Calculated properties

[DFT-PBE] RuNiSi₂, (110)-oriented film, ~8 Å thick: electron work function = 4.70 eV
[rev-vdW-DF2] monoclinic SnGeBi₄Te₈ in #8, freestanding sheet, 2 ML (remark: doubtful): electron work function = 5.34 eV
[DFT-PBEsol] monoclinic PbSi₃CGe₃(010) slab in #8, 11.5 Å thick film: electron work function = 4.38 eV
[DFT-PBEsol] PdSeS in P21/c, (010) surface, 11.5 Å film: electron work function = 4.77 eV
[DFT (LDA)] monoclinic ZrSnSe₄ in #10, freestanding sheet, 1 monolayer: electron work function = 6.06 eV
[DFT-PBE] orthorhombic HfPtSi₂(100) slab in #31, 6.2 Å thick film: electron work function = 4.37 eV
[DFT-PBE] orthorhombic CrFeTe₂(010) slab in #44, 5.7 Å thick film: electron work function = 4.64 eV
[DFT-PBE] monoclinic ordered Sc₀.₈In₀.₂N(100) slab in #12, 4.6 Å thick film: electron work function = 3.26 eV
[DFT-PBEsol] VMoGe4 in P21/m, (010) surface, 3.4 Å film: electron work function = 4.55 eV
[DFT (LDA)] tetragonal CaNi₂Si₂(100) slab in #139, 8.0 Å thick film: electron work function = 4.17 eV
[DFT-PBEsol] SrCd in Pm-3m, (110) surface, 8.4 Å film: electron work function = 2.88 eV
[DFT-PBE] Sn, (111)-oriented film, ~8 Å thick, outermost Sn replaced by Sb: electron work function = 4.49 eV
[DFT-PBEsol] monoclinic Li₂Ag₅(100) slab in #12, 9.7 Å thick film: electron work function = 3.66 eV
[DFT-PBEsol] Sb, (0001)-oriented film, ~7 Å thick: electron work function = 4.46 eV
[DFT-r2SCAN] RhSn in P213, (001) surface, 7.6 Å film: electron work function = 4.45 eV
[DFT-r2SCAN] IrRh₅, (100)-oriented film, t_film ≈ 13 Å, surface ∥ parent {111}_cubic, outermost Rh → Pt: electron work function = 5.53 eV
[WC] NiAgAl2 in R-3m, (11-20) surface, 8.4 Å film: electron work function = 4.12 eV
[DFT (LDA)] B20 RuGe(001) slab, 7.3 Å thick film: electron work function = 4.94 eV
[DFT-PBE] orthorhombic MnIrB₄(110) slab in #25, 7.3 Å thick film (remark: doubtful): electron work function = 5.22 eV
[DFT (LDA)] Cu3Sb, (100) film, about 9 Å thick: electron work function = 4.57 eV
[DFT-PBEsol] tetragonal LiMgAs(100) slab in #129, 5.9 Å thick film: electron work function = 3.84 eV
[DFT-PBEsol] trigonal CoCu₂(0001) slab in #164, 12.7 Å thick film: electron work function = 4.99 eV
[DFT-r2SCAN] tetragonal NbWO₄(100) slab in #113, 4.9 Å thick film: electron work function = 4.58 eV
[DFT-PBEsol] CsCl-type SiRu(110) slab in #221, 4.1 Å thick film: electron work function = 4.91 eV